{"compound": "low-density a-InGaZnO₄ (5.24 g/cm³) with interstitial Cl", "system": "charge -1, as a chloride ion, with Cl bonded to Zn at 2.31 Å, Zn at 2.53 Å", "method": "r2SCAN", "remark": "a learned potential made the glass", "highest harmonic wavenumber of the defect's atoms, with the host held [cm-1]": 224, "Bader charge of that Cl [e]": -0.67}